Computed values

WC gives Ba2ZrSnO6 (barium zirconium tin oxide) in Fm-3m a formation energy referenced to the I4/mcm phases of BaZrO3 and BaSnO3 of -33.00 meV/atom.